Computed values

Pb3CdS4 (space group R-3m)
functional: PET-MAD-S 1.6 (machine-learned potential)
GH: 22.80 GPa
Hill Young's modulus EH: 60.80 GPa
C11: 84.20 GPa
C12: 48.74 GPa
C13: 47.87 GPa
C33: 89.76 GPa

Pb2HfNbO6 (space group R3m)
functional: SevenNet-l3i5 (machine-learned potential)
GH: 51.45 GPa
Hill Young's modulus EH: 136.5 GPa
E − E(P4/mmm): 6.43 meV/atom

GeSnSSe (space group P4/mmm)
functional: PET-MAD-S 1.6 (machine-learned potential)
GH: 29.07 GPa
Hill Young's modulus EH: 73.98 GPa
C11: 92.83 GPa
C12: 56.97 GPa
C13: 15.07 GPa
C33: 127.9 GPa

GaAlSb2 (space group R3m)
functional: PET-MAD-S 1.6 (machine-learned potential)
GH: 27.06 GPa
Hill Young's modulus EH: 68.77 GPa
C11: 91.20 GPa
C12: 31.78 GPa
C13: 26.53 GPa
C33: 97.71 GPa